Q: What does r²SCAN give for a Ga atom (bonded to 5 O; 3.73 Å from the defect) at an O vacancy holding one H (charge +1; as H on metal; the missing O was bonded to 3 Ga; nearest metals Ga at 1.8 Å, Ga at 1.8 Å, Ga at 2.0 Å, Zn at 2.9 Å and Ga at 3.0 Å) in amorphous oxide of Ga and Zn in the atomic ratio 5:1 (remark: such values missed their lab check; a learned potential made the glass)?
A: The ⁷¹Ga quadrupolar coupling constant C_Q is -17.3 MHz and the quadrupolar asymmetry is 0.71.